{"compound": "Cd on Ga2AsP(001)", "method": "r²SCAN with HSE06 band edges", "remark": "this method failed a lab check: a barrier's change between two contacts on one III–V crystal; this method failed a lab check: a barrier's change between two nitrides or other such compounds on Si or Ge", "n-type Schottky barrier [eV]": 1.43, "p-type Schottky barrier [eV]": 0.377}
{"compound": "tetragonal zirconia-structured HfO2 (101)–Ni (001) interface", "experiment": "Ni on HfO2: Schottky barrier for electrons = 3.4 eV (ALD film on (100) Si, internal photoemission)", "method": "r²SCAN+rVV10 with HSE06 band edges", "n-type Schottky barrier [eV]": 2.45}
{"compound": "hexagonal ZrB2 (0001)/hexagonal Li3P (0001) interface", "method": "r²SCAN+rVV10 with HSE06 band edges", "remark": "this method failed a lab check: a barrier's change between two metals on one substrate", "n-type Schottky barrier [eV]": 0.884, "p-type Schottky barrier [eV]": 0.401}
{"compound": "hexagonal YB2 (10-10)/rhombohedral RbTbSe2 (10-14) interface", "method": "r²SCAN+rVV10 with HSE06 band edges", "remark": "this method failed a lab check: a barrier's change between two metals on one substrate; 4f levels left out", "n-type Schottky barrier [eV]": 1.06, "p-type Schottky barrier [eV]": 1.48}
{"compound": "fcc Ag (110)/triclinic In4Sn3O12 (001) interface", "method": "r²SCAN+rVV10 with HSE06 band edges", "remark": "this method failed a lab check: a barrier's change between two metals on one substrate", "n-type Schottky barrier [eV]": -0.192, "p-type Schottky barrier [eV]": 2.97}
{"compound": "Tb on a CdS (000-1) substrate", "method": "r²SCAN with HSE06 band edges", "remark": "this method failed a lab check: a barrier's change between two contacts on one III–V crystal; this method failed a lab check: a barrier's change between two nitrides or other such compounds on Si or Ge; 4f levels left out", "n-type Schottky barrier [eV]": 0.348, "p-type Schottky barrier [eV]": 1.82}
{"compound": "P63/mmc Ti(10-10) on P4/mmm Ca3BN3(110)", "method": "r²SCAN+rVV10 with HSE06 band edges", "remark": "this method failed a lab check: a barrier's change between two metals on one substrate", "n-type Schottky barrier [eV]": 0.0531, "p-type Schottky barrier [eV]": 1.24}
{"compound": "In on a CdSe (0001) substrate", "method": "r²SCAN with HSE06 band edges", "remark": "this method failed a lab check: a barrier's change between two contacts on one III–V crystal; this method failed a lab check: a barrier's change between two nitrides or other such compounds on Si or Ge", "n-type Schottky barrier [eV]": -0.0873, "p-type Schottky barrier [eV]": 1.50}
{"compound": "P42/mnm IrO2(100) on F-43m AlP(110)", "method": "r²SCAN+rVV10 with HSE06 band edges", "remark": "this method failed a lab check: a barrier's change between two metals on one substrate", "n-type Schottky barrier [eV]": 1.39, "p-type Schottky barrier [eV]": 0.878}
{"compound": "L12 VIr3 (100)/orthorhombic Bi2TeO6 (010) interface", "method": "r²SCAN+rVV10 with HSE06 band edges", "remark": "this method failed a lab check: a barrier's change between two metals on one substrate", "n-type Schottky barrier [eV]": 0.178, "p-type Schottky barrier [eV]": 2.79}
{"compound": "Fm-3m Pt(100) on F-43m TiPtGe(100)", "method": "r²SCAN+rVV10 with HSE06 band edges", "remark": "this method failed a lab check: a barrier's change between two metals on one substrate", "n-type Schottky barrier [eV]": 0.947, "p-type Schottky barrier [eV]": 0.557}
{"compound": "cubic TiN (100)/β-Ba2TiO4 (001) interface", "method": "r²SCAN+rVV10 with HSE06 band edges", "remark": "this method failed a lab check: a barrier's change between two metals on one substrate", "n-type Schottky barrier [eV]": 1.83, "p-type Schottky barrier [eV]": 3.93}